First-principles data

$\mathrm{Mg_{Ga}}$-$\mathrm{H_{i}}$ in zinc-blende gallium monophosphide was studied in hybrid DFT (HSE06) (remark: shallow levels aren't counted), where its highest stable charge state equals 0 e and its lowest stable charge state equals -2 e.
The point defect $\mathrm{V_{O}}$ in wurtzite zinc monoxide was studied in hybrid DFT (HSE06) (remark: shallow levels aren't counted), where its highest stable charge state equals 2 e and its lowest stable charge state equals 0 e.
N on Si's site next to a vacancy of Si in diamond cubic Si [Fd-3m] was studied in hybrid DFT (HSE06) (remark: shallow levels aren't counted), where its highest stable charge state equals 1 e and its lowest stable charge state equals -1 e.
Within hybrid DFT (HSE06), $\mathrm{F_{i}}$-$\mathrm{H_{i}}$ in m-zirconium(IV) oxide (remark: F_i–H_i can rearrange into a lower defect; shallow levels aren't counted) is found to have a highest stable charge state of 1 e and a lowest stable charge state of -2 e.
$\mathrm{Al_{Ge}}$-$\mathrm{F_{i}}$ in diamond-cubic germanium [Fd$\bar{3}$m] was studied in hybrid DFT (HSE06) (remark: shallow levels aren't counted), where its highest stable charge state equals 0 e and its lowest stable charge state equals -2 e.
The point defect $\mathrm{C_{S}}$ in 2H-tungsten(IV) sulfide was studied in hybrid DFT (HSE06) (remark: shallow levels aren't counted), where its highest stable charge state equals 0 e and its lowest stable charge state equals -2 e.
Within hybrid DFT (HSE06), $\mathrm{V_{Ge}}$-$\mathrm{F_{i}}$ in zinc-blende GeSi (alloy in an ordered configuration) (remark: v_Ge–F_i(+1) can rearrange into a lower defect; v_Ge–F_i can rearrange into a lower defect; shallow levels aren't counted) is found to have a highest stable charge state of 1 e.
Si on In's site next to interstitial H in zinc-blende InP [F-43m] was studied in hybrid DFT (HSE06) (remark: shallow levels aren't counted), where its highest stable charge state equals 2 e and its lowest stable charge state equals 0 e.
Within hybrid DFT (HSE06), Be on C's site next to O on C's site in C [Fd-3m] (remark: shallow levels aren't counted) is found to have a highest stable charge state of 1 e and a lowest stable charge state of -2 e.
$\mathrm{F_{O}}$-$\mathrm{Sr_{Hf}}$ in ferroelectric orthorhombic hafnium(IV) oxide was studied in hybrid DFT (HSE06) (remark: the host may rearrange around F_O–Sr_Hf(+2); shallow levels aren't counted), where its highest stable charge state equals 2 e.
$\mathrm{Ge_{Al}}$-$\mathrm{V_{Al}}$ in wurtzite aluminium nitride was studied in hybrid DFT (HSE06) (remark: shallow levels aren't counted), where its highest stable charge state equals 2 e and its lowest stable charge state equals -2 e.
Within hybrid DFT (HSE06), $\mathrm{Hf_{La}}$-$\mathrm{Sr_{La}}$ in hexagonal lanthanum sesquioxide (remark: shallow levels aren't counted) is found to have a highest stable charge state of 1 e and a lowest stable charge state of -2 e.